First-principles data

According to r2SCAN meta-GGA, the 91 O atoms in amorphous oxide with a metal composition of In:Ga:Zn = 2:1:2 (defect-free quenched configuration #4) (remark: such values missed their lab check; a learned potential made the glass) has a mean absolute C_Q(¹⁷O) (all sites) of 3.37 MHz, a mean absolute value of C_Q (e²qQ/h) for ¹⁷O at the 33 sites bound to 3 metal centres of 4.72 MHz and a mean absolute value of C_Q (e²qQ/h) for ¹⁷O at the 57 sites bound to 4 metal centres of 2.63 MHz.
At the HSE06 ΔSCF level, a Hf atom (bonded to 7 O at 2.05 to 2.27 Å; 2.7 Å from the defect's centre; 4.0 Å into the orthorhombic Hf0.5Zr0.5O2 from the interface) at interstitial H (charge +1; 4.0 Å into the orthorhombic Hf0.5Zr0.5O2 from the interface) in a stack of layer of (100)-oriented o-Hf0.5Zr0.5O2 with an amorphous SiO2 underlayer (remark: atoms' shifts narrowly missed their lab check; one small model of the interface; the alloy is an ordered stand-in; the frozen core made Hf's shifts 21% too large in test molecules) shows a core-level Hf 4f binding-energy shift (relative to the mean line inside the orthorhombic Hf0.5Zr0.5O2 without the defect) of 0.20 eV.
At the ωB97M-V//r2SCAN+rVV10 level, Ru(EtCp)2 adsorbed on fluorinated wurtzite ZnO(10-10), with 11.9 F per nm² (molecular adsorption, coverage 0.50 nm⁻²) (remark: not checked against measurements; the surface is metastable, as it has a lower form; a bond of the surface opens) shows a ΔE_ads (negative means binding) of -1.59 eV.
According to r2SCAN+rVV10//rev-vdW-DF2, the NH3 adsorbate on the Mo(110) slab with a pre-existing adlayer of 2.3 Cp rings/nm² (surface cell area 1.75 nm²) (remark: the same calculation in rev-vdW-DF2 missed its lab check on clean surfaces; the clean surface's cell may differ in width) has a ΔE_ads relative to the clean surface (positive = weaker adsorption) of 0.32 eV.
At the r2SCAN with HSE06 band edges level, O-site B (B_O) in monoclinic ZrO2 (Wyckoff 4e, neighbour shell 3 × Zr + 1 × O, d_avg = 2.21 Å) shows a ZPL energy for hole capture by the +3 charge state of 3.01 eV, a relaxation energy for hole capture in charge state +3 of 1.78 eV and a PL FWHM (300 K, hole capture, initial charge +3) of 0.86 eV.
According to transition-state theory on r2SCAN-D4//PBE0-D3(BJ), the gas-phase reaction GaMe2(OiPr) + H2O → GaMe2(OH) + iPrOH (remark: not checked against measurements; the saddle lies below the separated products; the reactants first form a complex; the barrier from the reactants' complex may be much higher) has a decadic logarithm of the rate per molecule (s⁻¹) at T = 300 °C with 100 Pa of the co-reactant of 6.1 and a decadic logarithm of the rate per molecule (s⁻¹) at T = 400 °C with 100 Pa of the co-reactant of 5.5.
At the r2SCAN-D4//ωB97X-D3(BJ) level, the gas-phase dissociative electron attachment e⁻ + WO2(OMe) → WO(OMe)⁻ + O (remark: not checked against measurements; a ground state's spin is unsure) shows a 0 K thermochemical limit for the reaction of 6.37 eV.
At the ωB97M-V//ωB97X-D3(BJ) level, the reaction RuS2⁺(g, rearranged) → RuS(g) + S⁺(g) (remark: not checked against measurements; unsure, as CCSD(T) disagrees; spin-contaminated) shows a D(0 K) of 6.43 eV.
At the PBEsol (partly with r2SCAN force constants) + T-matrix and Boltzmann transport level, As-site N (N_As) in aluminum arsenide (AlAs) (with 1 × 10²⁰ cm⁻³ of charge-neutral defects) (remark: the same calculation in r2SCAN missed its lab check) shows a κ_lat at 300 K with boundary scattering (L = 20 nm) of 5.87 W m⁻¹ K⁻¹, a κ_lat at 300 K with boundary scattering (L = 100 nm) of 12.2 W m⁻¹ K⁻¹ and a κ_lat at 300 K with boundary scattering (L = 1000 nm) of 24.7 W m⁻¹ K⁻¹.
At the harmonic transition-state theory on optB88-vdW//rev-vdW-DF2 level, the reaction Si2H6* → SiH3SiH2* + H* on Si-terminated tetragonal MoSi2(112) precovered with 4.0 N(CH3)2 per nm² (surface cell area 1.24 nm²) (remark: the same calculation in rev-vdW-DF2 missed its lab check on clean surfaces' barriers; the barrier may be too high, as the path starts above the reactants' lowest state; the saddle is mainly another motion than the bond's breaking) shows a log10(k1/s⁻¹), forward step, T = 200 °C of -0.9, a log10(k1/s⁻¹), forward step, T = 300 °C of 1.1, a log10(k1/s⁻¹), forward step, T = 400 °C of 2.5, a log10 of the reverse rate coefficient in s⁻¹ per surface site at 300 °C, for unit coverages of the reacting species of -1.0 and a log10 of the reactive uptake coefficient at 300 °C, excluding site blocking by the layer of -10.5.
According to r2SCAN + Boltzmann transport, intermetallic Mg2Cu in Fddd (a shortest, b intermediate, c longest) (remark: this method missed its lab check) has a phonon-limited electron mean free path at 295 K along the a axis, calculated as ρλ divided by the phonon-limited resistivity of 22.9 nm, a b-axis electron mean free path at 295 K, ρλ/ρph of 20.8 nm, an electron mean free path in the c direction at 295 K, as the ρλ product over the electron-phonon resistivity of 23.2 nm, an a-axis electron mean free path at 295 K (current-weighted average) of 24.4 nm, a λe along b (current-weighted, T = 295 K) of 22.5 nm and a current-weighted electron mean free path along the c axis at 295 K of 25.2 nm.
At the transition-state theory on rev-vdW-DF2//r2SCAN+rVV10 (no better than guessing on published processes) level, the initial uptake of MoO2Br2 with no inhibitor on bare Ru(0001) as against amorphous SiO2 with 4.1 × 10¹⁴ OH/cm² (under 10 Pa of precursor) (remark: this method missed its lab check on sticking probabilities; first steps on ideal surfaces, not a film's selectivity; one patch of a glass that a learned potential made; the limits are for a further step that takes 1 s or no time; the slab has a lower form; this approach missed its lab check on selectivity; uptake on Ru(0001) may be too high) shows a log10 uptake-rate ratio, Ru(0001) over SiO2, at 250 °C (lower bound) of 3.4, a log10 uptake-rate ratio, Ru(0001) over SiO2, at 400 °C (lower bound) of 3.8, a log10 uptake-rate ratio, Ru(0001) over SiO2, at 550 °C (lower bound) of 4.0, a log10(uptake rate on Ru(0001) / uptake rate on SiO2) at 250 °C, upper limit of 6.5, a log10(uptake rate on Ru(0001) / uptake rate on SiO2) at 400 °C, upper limit of 6.2 and a log10(uptake rate on Ru(0001) / uptake rate on SiO2) at 550 °C, upper limit of 6.0.
At the HSE06 hybrid DFT level, V3Ga2N in P4132 (r2SCAN structure) (remark: a lower, magnetic state may exist) shows a ρ₀λ figure of merit in the constant-mean-free-path approximation of 57.5 ×10⁻¹⁶ Ω m².
At the r2SCAN meta-GGA level, an In atom (neighbours O at 2.06, 2.11, 2.14, 2.19, 2.23 and 2.49 Å; nearest metal Ga at 3.07 Å; 3.96 Å from the defect) at an O vacancy (charge +1; the missing O was bonded to 2 Ga; nearest metals Ga at 1.9 Å, Ga at 2.4 Å, Zn at 2.7 Å, Ga at 2.9 Å and Zn at 3.0 Å) in amorphous oxide with a metal composition of In:Ga:Zn = 1:4:1 (remark: not checked against measurements; a learned potential made the glass; this method's Ga and In couplings were 30 to 70% too small in two measured radicals; the isotropic part lacks core polarization; this form is never the stable one in HSE06) shows an isotropic part of the ¹¹⁵In hyperfine tensor of 96.6 MHz, a ¹¹⁵In hyperfine interaction along the principal axis of weakest coupling of 95.3 MHz, a middle eigenvalue of the In-115 hyperfine matrix (ordered by magnitude) of 95.6 MHz and a strongest principal hyperfine coupling to the indium-115 nucleus of 98.9 MHz.
At the optB88-vdW//rev-vdW-DF2 level, the reaction Al(CH2CHCH2)Cl* → AlCl* + CH2CHCH2* on Al/Rh-terminated RhAl(110) (remark: this method puts whole depositions too far uphill) shows an energy of reaction with all species adsorbed separately of -0.27 eV.
According to transition-state theory on HSE06-D3(BJ)//r2SCAN+rVV10, the reaction O-H* + Hf(NEtMe)4 → O-Hf(NEtMe)3* + HNEtMe (Hf(NEtMe)4 = tetrakis(ethylmethylamido)hafnium) at a full inhibitor layer of butylphosphonic acid (bound by BuPO3H2 + OH* → PC4H10O3* + H2O; 3.3 per nm²) on amorphous HfO2 with 6.7×10¹⁴ OH/cm² (supercell area 1.19 nm², p_gas = 10 Pa) (remark: not checked against measurements; a structure isn't fully relaxed; from a constrained structure, not a true saddle; one patch of a glass that a learned potential made; other bonds change too; the final products' energy is unknown; with estimated vibrations) has a log10 of net reaction events per site per second at 150 °C, disregarding competing reactions of -52.8, a log10 of net reaction events per site per second at 250 °C, disregarding competing reactions of -44.1 and a log10 of net reaction events per site per second at 350 °C, disregarding competing reactions of -38.1.